First-principles data

HfTa3CN3 (P3m1) | optB88-vdW | calculated energy gap: 0.0 eV